Calculated properties

clean (0001) surface of ruthenium in comparison with amorphous SiO2 bearing 4.1 OH per square nanometer, initial uptake of AlCl3 with no inhibitor, precursor partial pressure 10 Pa by transition-state theory on rev-vdW-DF2//r2SCAN+rVV10 (no better than guessing on published processes) (remark: this method missed its lab check on sticking probabilities; first steps on ideal surfaces, not a film's selectivity; one patch of a glass that a learned potential made; the reference surface relaxed to a lower form; the slab has a lower form; this approach missed its lab check on selectivity; uptake on Ru(0001) may be too high; uptake on SiO2 may be too high) => log10 of the ratio of the uptake rate on Ru(0001) to that on SiO2 at 150 °C 0.0, log10 of the ratio of the uptake rate on Ru(0001) to that on SiO2 at 250 °C 0.0, log10 of the ratio of the uptake rate on Ru(0001) to that on SiO2 at 350 °C 0.0